Calculated properties

A Ga atom (bonded to 4 O; 3.41 Å from the defect) at an O vacancy (charge +2; the missing O was bonded to 1 In, 1 Ga and 1 Zn; nearest metals Zn at 2.0 Å, Ga at 2.3 Å, In at 2.5 Å, Ga at 3.1 Å and Ga at 3.3 Å) in amorphous InGaZnO4 was studied in LAK on r²SCAN geometries (remark: such values missed their lab check; a learned potential made the glass), where its nuclear quadrupole coupling constant C_Q of ⁷¹Ga equals 17.6 MHz.